Calculations on the Ti_V defect in VMgO₂ (No. 141) (1 in 8) with r²SCAN-L yield a total spin moment ms of the cell of 1 Bohr magnetons and a largest atomic spin magnetic moment of 2.463 Bohr magnetons.
Calculations on the La_Ba defect in InOsBa₂O₆ (No. 225) (1 in 8) with DFT-PBEsol (remark: not the ground state) yield a total spin moment ms of the cell of 11 Bohr magnetons and a largest atomic spin magnetic moment of 1.381 Bohr magnetons.
Calculations on the Vac_Rb (q = 0) defect (4-fold site) in NiRb₃O₂ (No. 92) (24-atom cell) with GAM yield a total spin moment ms of the cell of 5.001 Bohr magnetons and a largest atomic spin magnetic moment of 0.966 Bohr magnetons.
With PBEsol+SOC, we obtain for the Te_Cd (q = 0) defect (site 2 of 2) in Zn₅Cd₂BeTe₈ (No. 160) (48-atom cell) (remark: doubtful: the moment doesn't fit the electron count, so bands are partly filled on this k-mesh) a total spin moment ms of the cell of 1.382 Bohr magnetons, a largest atomic spin magnetic moment of 0.332 Bohr magnetons and a maximum absolute m_orb over all atomic sites of 0.009 Bohr magnetons.
Calculations on the Bi_Te defect (3-fold site) in VCr₄Te₈ (No. 164) (1 in 16) with DFT-HSE06 (remark: doubtful) yield a total spin moment ms of the cell of 28.8 Bohr magnetons.
With BLYP, we obtain for the C_O defect (next to 3 Al) in CaTi2O4-type Al₂MgO₄ (6.25% C) a total spin moment ms of the cell of 2 Bohr magnetons and a largest atomic spin magnetic moment of 1.101 Bohr magnetons.
Calculations on the Niᵢ (q = 0) defect in NiSO₄ (No. 63) (36-atom cell) with DFT-r2SCAN (remark: not the ground state) yield a total spin moment ms of the cell of 12 Bohr magnetons and a largest atomic spin magnetic moment of 1.594 Bohr magnetons.
With DFT-PBEsol, we obtain for the Vac_Se (q = 0) defect (site 2 of 3) in ordered HfS₀.₅Se₁.₅ (No. 156) (24-atom cell) (remark: doubtful: the moment doesn't fit the electron count, so bands are partly filled on this k-mesh) a total spin moment ms of the cell of 1.55 Bohr magnetons and a largest atomic spin magnetic moment of 0.492 Bohr magnetons.